Computed values

* ZrNi2Zn3 (space group No. 191): DFT (PBEsol) atomic volume 14 Å³/atom
* La3Pd2 (space group No. 139): hybrid DFT (HSE06) (remark: doubtful: it relaxed to a cell whose proportions differ from the given one's by over 8%) ΔEf -0.7 eV per atom
* ZrPdSi (space group No. 186): DFT (LDA) DOS near EF (about ±0.2 eV) 0.279 states/eV per atom
* ZrMoSi (space group No. 139): hybrid DFT (HSE06) DOS near EF (about ±0.2 eV) 0.383 states/eV per atom
* Zr3ZnP (space group No. 63): DFT (PBEsol) softest optical mode frequency at q = 0 (negative if unstable) 70.23 cm⁻¹
* C6H21AlN3P (space group Cc): rVV10 volumetric mass density 1.115 g/cm^3, average nearest-neighbor distance ⟨dNN⟩ 1.215 angstrom, a-axis lattice constant 12.92 angstrom, b 11.18 angstrom, lattice constant c 8.062 angstrom, β (conventional cell) 98.92 °
* Fe2CrCSn (space group P4/mmm), +2% biaxial strain in the (001) plane, other dimensions held: r2SCAN+SOC calculated band gap Eg 0.0 eV
* C2H6Cl2SO (space group No. 4), at 4 GPa: r2SCAN+D3(BJ) atomic volume 10 Å³/atom
* TlInAl2Po4 (space group No. 125): BEEF-vdW (remark: doubtful: it includes the strain energy of another functional's geometry) ΔEf -0.2 eV per atom
* PbHg2S3 (space group No. 9): DFT (PBEsol) ΔEf -0.2 eV per atom
* AlPb2TaO6 (space group No. 87), at 6 GPa: DFT (r2SCAN) atomic volume 12 Å³/atom
* Pb3GeSe4 (space group No. 6), chemically ordered, P1: HISS calculated band gap Eg 0.7 eV
* NbMo3CN3 (space group P3m1), +0.8% biaxial strain in the (0001) plane: DFT (r2SCAN) a-axis lattice constant 2.918 angstrom, lattice constant c 11.40 angstrom, volumetric mass density 8.591 g/cm^3, average nearest-neighbor distance ⟨dNN⟩ 2.172 angstrom, d_min(Nb–first shell) 2.243 angstrom, first-shell Nb bond distance (max.) 2.250 angstrom
* PdO2F5 (space group No. 1), at 0.5 GPa: r2SCAN+D3(BJ) (remark: doubtful) index of refraction n for 589 nm light 1.780, imaginary part of the refractive index at 589 nm 0.717
* HfTiRh6 (space group P4/mmm), +2.4% biaxial strain in the (001) plane, other dimensions held: hybrid DFT (HSE06) calculated band gap Eg 0.0 eV
* CoRu5Sn6 (space group No. 12), -2.4% (001) biaxial strain: hybrid DFT (HSE06) DOS near EF (about ±0.4 eV) 0.358 states/eV per atom, electron spin polarization in an energy window around EF -30.26 %, maximum local spin moment 2.011 Bohr magnetons